First-principles data

Task: estimate the LDA result for ZnHg2Mg3S6 (space group No. 156).
Answer: electron band mass 0.13 m₀

Q: What does PET-MAD-S 1.6 (machine-learned potential) give for LiCaAs (space group P-6m2) (remark: without LO-TO splitting)?
A: The highest phonon wavenumber at q = 0 (without LO–TO splitting) is 438 cm-1.